Simulation summary

Sr8Te3SeH8 (C2/m) by r²SCAN → cell volume per atom 22 Å³ per atom